Simulation summary

the SnY3Se2(131) surface (space group C2/m, monoclinic) was studied in DFT (r2SCAN) (remark: on (131), N next to Y, H to Sn and Y), where its barrier to splitting gaseous NH3 in r2SCAN equals 0.16 eV, its barrier to splitting adsorbed NH3 in r2SCAN equals 1.22 eV, its transition-state energy for splitting NH3 in r2SCAN equals 0.163 eV and its energy of NH3's fragments side by side in r2SCAN equals -0.45 eV.